According to r²SCAN, for the best-conducting or the mean polarisation, CaHg2Bi (space group I4/mmm) (remark: above a zero of ε1 at 1.36 eV that is too damped to count) has a lowest plasmon energy for the most conductive or the average polarisation of 7.10 eV. At the r2SCAN level, the (11-20) facet of rhombohedral S3SeZn4 (space group R3m, no. 160) shows a valence band maximum below the vacuum level of 6.16 eV. At the r2SCAN level, tetragonal platinum tin germanide Pt7SnGe2 (space group I4/mmm, no. 139) shows a γ_min for Γ-point modes with ω > 50 cm⁻¹ of 2.10, a mode Grüneisen parameter of the highest-frequency zone-center phonon of 2.10, a dω/dP of the highest-frequency Γ-point mode of 2.60 cm⁻¹ per GPa, a maximum phonon frequency ω_max at the Gamma point (no NAC) of 257 1/cm, a Raman pressure coefficient ∂ω/∂p (highest-frequency Raman line) of 2.60 cm⁻¹ per GPa and a bulk modulus under hydrostatic pressure of 208 GPa. At the r2SCAN level, the (110) facet of cubic silver chromium selenide AgCr2Se4 (space group Fd-3m, no. 227) shows an E_surf of 0.70 J m⁻². At the r2SCAN level, NbNiSi (space group Pnma) shows an elastic shear modulus of 105 GPa and an E of 272 GPa. According to r2SCAN, the (100) facet of orthorhombic lithium gadolinium copper telluride LiGdCuTe4 (space group Pmm2, no. 25) (remark: perhaps lowered by a distortion) has an E_surf of 0.09 J m⁻². According to r2SCAN, monoclinic hafnium titanium carbide Hf2Ti3C4 (space group C2/m, no. 12) has a volume of 12.3 Å³ per atom. According to r2SCAN, the (11-20) facet of hexagonal strontium tantalum oxide SrTa4O11 (space group P6322, no. 182) has a valence band maximum below the vacuum level of 7.07 eV.